CrCoIrPdPtZn3 (P4mm) by r²SCAN -> average volume per atom 13.5 A^3/atom